First-principles data

We ran hybrid DFT (HSE06) on C12H11N5O6S (P-1) and found that its computed least direct gap is 3.20 eV and its computed band gap with spin-orbit coupling is 3.14 eV.